{"formula": "MgPt2Cu", "sg": "I4/mmm, No. 139", "xc": "r2SCAN", "Pt 5d PDOS at E_F (states/eV/Pt atom)": 0.29, "Cu 3d PDOS at E_F (states/eV/Cu atom)": 0.18}
{"formula": "Fe5RhAl6", "sg": "Cmmm, No. 65", "xc": "r2SCAN", "Fe 3d PDOS at E_F (states/eV/Fe atom)": 0.45, "Rh 4d PDOS at E_F (states/eV/Rh atom)": 0.17, "Al 3p PDOS at E_F (states/eV/Al atom)": 0.099}
{"formula": "La6Cu5Au", "sg": "Immm", "xc": "r2SCAN", "La 5d PDOS at E_F (states/eV/La atom)": 0.93, "La 4f PDOS at E_F (states/eV/La atom)": 0.13, "Cu 3d PDOS at E_F (states/eV/Cu atom)": 0.12, "Au 5d PDOS at E_F (states/eV/Au atom)": 0.096}
{"formula": "V5Ni4Pd", "sg": "P4/mmm", "xc": "r2SCAN", "V 3d PDOS at E_F (states/eV/V atom)": 0.91, "Ni 3d PDOS at E_F (states/eV/Ni atom)": 0.66, "Pd 4d PDOS at E_F (states/eV/Pd atom)": 0.29}
{"formula": "LaRh6In5", "sg": "Cmmm, No. 65", "xc": "r2SCAN", "La 5d PDOS at E_F (states/eV/La atom)": 0.25, "La 4f PDOS at E_F (states/eV/La atom)": 0.024, "Rh 4d PDOS at E_F (states/eV/Rh atom)": 0.38, "In 5s PDOS at E_F (states/eV/In atom)": 0.028, "In 5p PDOS at E_F (states/eV/In atom)": 0.18}
{"formula": "ZrFeGe3", "sg": "Pbcm, No. 57", "xc": "r2SCAN", "Zr 4d PDOS at E_F (states/eV/Zr atom)": 0.37, "Fe 3d PDOS at E_F (states/eV/Fe atom)": 0.44, "Ge 4s PDOS at E_F (states/eV/Ge atom)": 0.016, "Ge 4p PDOS at E_F (states/eV/Ge atom)": 0.13}
{"formula": "SrAu2Sn2", "sg": "P2_1/m, No. 11", "xc": "r2SCAN", "Sr 4d PDOS at E_F (states/eV/Sr atom)": 0.36, "Au 5d PDOS at E_F (states/eV/Au atom)": 0.10, "Sn 5s PDOS at E_F (states/eV/Sn atom)": 0.071, "Sn 5p PDOS at E_F (states/eV/Sn atom)": 0.49}
{"formula": "CsMnP2S7", "sg": "C2, No. 5", "xc": "r2SCAN+rVV10", "Mn 3d PDOS at E_F (states/eV/Mn atom)": 0.34, "P 3p PDOS at E_F (states/eV/P atom)": 0.012, "S 3p PDOS at E_F (states/eV/S atom)": 0.10}
{"formula": "LiMg2Ag", "sg": "Fm-3m, No. 225", "xc": "r2SCAN", "Ag 4d PDOS at E_F (states/eV/Ag atom)": 0.025}
{"formula": "Y6CTe5", "sg": "C2/m, No. 12", "xc": "r2SCAN+rVV10", "Y 4d PDOS at E_F (states/eV/Y atom)": 1.00, "C 2p PDOS at E_F (states/eV/C atom)": 0.045, "Te 5s PDOS at E_F (states/eV/Te atom)": 0.006, "Te 5p PDOS at E_F (states/eV/Te atom)": 0.073}
{"formula": "Ca2Cu3Al", "sg": "P6_3/mmc, No. 194", "xc": "r2SCAN", "Ca 3d PDOS at E_F (states/eV/Ca atom)": 0.49, "Cu 3d PDOS at E_F (states/eV/Cu atom)": 0.10, "Al 3p PDOS at E_F (states/eV/Al atom)": 0.81}
{"formula": "Hf7N8", "sg": "P-1", "xc": "r2SCAN", "Hf 5d PDOS at E_F (states/eV/Hf atom)": 0.34, "N 2p PDOS at E_F (states/eV/N atom)": 0.075}
{"formula": "TiTa6Sn", "sg": "Amm2, No. 38", "xc": "r2SCAN", "Ti 3d PDOS at E_F (states/eV/Ti atom)": 1.35, "Ta 5d PDOS at E_F (states/eV/Ta atom)": 0.91, "Sn 5s PDOS at E_F (states/eV/Sn atom)": 0.051, "Sn 5p PDOS at E_F (states/eV/Sn atom)": 0.19}
{"formula": "CaCoC2", "sg": "Cc, No. 9", "xc": "r2SCAN", "Ca 3d PDOS at E_F (states/eV/Ca atom)": 0.029, "Co 3d PDOS at E_F (states/eV/Co atom)": 0.18, "C 2p PDOS at E_F (states/eV/C atom)": 0.016}
{"formula": "Sc4FePd3", "sg": "P4/mmm", "xc": "r2SCAN", "Sc 3d PDOS at E_F (states/eV/Sc atom)": 0.59, "Fe 3d PDOS at E_F (states/eV/Fe atom)": 1.49, "Pd 4d PDOS at E_F (states/eV/Pd atom)": 0.17}
{"formula": "YPtP", "sg": "P6_3/mmc, No. 194", "xc": "r2SCAN", "Y 4d PDOS at E_F (states/eV/Y atom)": 0.51, "Pt 5d PDOS at E_F (states/eV/Pt atom)": 0.12, "P 3p PDOS at E_F (states/eV/P atom)": 0.13}
{"formula": "NdCdGa", "sg": "P-62m", "xc": "r2SCAN", "Nd 5d PDOS at E_F (states/eV/Nd atom)": 0.25, "Cd 4d PDOS at E_F (states/eV/Cd atom)": 0.003, "Ga 4s PDOS at E_F (states/eV/Ga atom)": 0.002, "Ga 4p PDOS at E_F (states/eV/Ga atom)": 0.094}
{"formula": "CmIrO4", "sg": "P2_1/c, No. 14", "xc": "r2SCAN", "curium 6d projected DOS at the Fermi energy per eV per curium atom": 0.038, "curium 5f projected DOS at the Fermi energy per eV per curium atom": 0.18, "Ir 5d PDOS at E_F (states/eV/Ir atom)": 0.82, "O 2p PDOS at E_F (states/eV/O atom)": 0.17}
{"formula": "PdAu6Zn2", "sg": "C2/m", "xc": "r2SCAN", "Pd 4d PDOS at E_F (states/eV/Pd atom)": 0.33, "Au 5d PDOS at E_F (states/eV/Au atom)": 0.086, "Zn 3d PDOS at E_F (states/eV/Zn atom)": 0.005}
{"formula": "Y2Ni4CuAs3", "sg": "P-4m2, No. 115", "xc": "r2SCAN", "Y 4d PDOS at E_F (states/eV/Y atom)": 0.56, "Ni 3d PDOS at E_F (states/eV/Ni atom)": 0.56, "Cu 3d PDOS at E_F (states/eV/Cu atom)": 0.13, "As 4s PDOS at E_F (states/eV/As atom)": 0.020, "As 4p PDOS at E_F (states/eV/As atom)": 0.27}
{"formula": "Sr2Pd6SiP", "sg": "R-3m, No. 166", "xc": "r2SCAN", "Sr 4d PDOS at E_F (states/eV/Sr atom)": 0.29, "Pd 4d PDOS at E_F (states/eV/Pd atom)": 0.27, "Si 3p PDOS at E_F (states/eV/Si atom)": 0.88, "P 3p PDOS at E_F (states/eV/P atom)": 0.23}
{"formula": "Nb2Fe6B", "sg": "I4/mmm, No. 139", "xc": "r2SCAN", "Nb 4d PDOS at E_F (states/eV/Nb atom)": 0.62, "Fe 3d PDOS at E_F (states/eV/Fe atom)": 0.77, "B 2p PDOS at E_F (states/eV/B atom)": 0.16}
{"formula": "Sr2La3CuFe4O15", "sg": "R-3m", "xc": "r2SCAN+U", "Sr 4d PDOS at E_F (states/eV/Sr atom)": 0.001, "La 5d PDOS at E_F (states/eV/La atom)": 0.001, "La 4f PDOS at E_F (states/eV/La atom)": 0.002, "Cu 3d PDOS at E_F (states/eV/Cu atom)": 0.12, "Fe 3d PDOS at E_F (states/eV/Fe atom)": 0.12, "O 2p PDOS at E_F (states/eV/O atom)": 0.098}
{"formula": "NiPd", "sg": "Cmcm", "xc": "r2SCAN", "Ni 3d PDOS at E_F (states/eV/Ni atom)": 1.53, "Pd 4d PDOS at E_F (states/eV/Pd atom)": 0.85}
{"formula": "Cu3SeCl2", "sg": "Cc, No. 9", "xc": "r2SCAN", "Cu 3d PDOS at E_F (states/eV/Cu atom)": 0.64, "Se 4p PDOS at E_F (states/eV/Se atom)": 1.16, "Cl 3p PDOS at E_F (states/eV/Cl atom)": 0.21}
{"formula": "Tm2ReB6", "sg": "Pbam, No. 55", "xc": "r2SCAN", "Tm 5d PDOS at E_F (states/eV/Tm atom)": 0.15, "Re 5d PDOS at E_F (states/eV/Re atom)": 0.82, "B 2p PDOS at E_F (states/eV/B atom)": 0.083}
{"formula": "CaPdGa", "sg": "P-62m, No. 189", "xc": "r2SCAN", "Ca 3d PDOS at E_F (states/eV/Ca atom)": 0.40, "Pd 4d PDOS at E_F (states/eV/Pd atom)": 0.24, "Ga 4s PDOS at E_F (states/eV/Ga atom)": 0.077, "Ga 4p PDOS at E_F (states/eV/Ga atom)": 0.90}
{"formula": "CaIrCuSi2", "sg": "I-4m2, No. 119", "xc": "r2SCAN", "Ca 3d PDOS at E_F (states/eV/Ca atom)": 0.31, "Ir 5d PDOS at E_F (states/eV/Ir atom)": 0.49, "Cu 3d PDOS at E_F (states/eV/Cu atom)": 0.14, "Si 3p PDOS at E_F (states/eV/Si atom)": 0.33}
{"formula": "Ag3Zn3Al", "sg": "P63/m", "xc": "r2SCAN", "Ag 4d PDOS at E_F (states/eV/Ag atom)": 0.052, "Zn 3d PDOS at E_F (states/eV/Zn atom)": 0.006, "Al 3p PDOS at E_F (states/eV/Al atom)": 0.53}
{"formula": "LaAg4Zn2", "sg": "I4/mmm, No. 139", "xc": "r2SCAN", "La 5d PDOS at E_F (states/eV/La atom)": 1.19, "La 4f PDOS at E_F (states/eV/La atom)": 0.15, "Ag 4d PDOS at E_F (states/eV/Ag atom)": 0.042, "Zn 3d PDOS at E_F (states/eV/Zn atom)": 0.006}
{"formula": "Au2Al2Sn", "sg": "I4/mmm, No. 139", "xc": "r2SCAN", "Au 5d PDOS at E_F (states/eV/Au atom)": 0.098, "Al 3p PDOS at E_F (states/eV/Al atom)": 0.34, "Sn 5s PDOS at E_F (states/eV/Sn atom)": 0.066, "Sn 5p PDOS at E_F (states/eV/Sn atom)": 0.47}
{"formula": "NiTeS", "sg": "P3m1", "xc": "r2SCAN+rVV10", "Ni 3d PDOS at E_F (states/eV/Ni atom)": 0.44, "Te 5s PDOS at E_F (states/eV/Te atom)": 0.018, "Te 5p PDOS at E_F (states/eV/Te atom)": 0.39, "S 3p PDOS at E_F (states/eV/S atom)": 0.25}